Si: silicon with 2 O and 1 H added, in charge state −1, structure 87ca70 by PBEsol → energy from the start -0.40 eV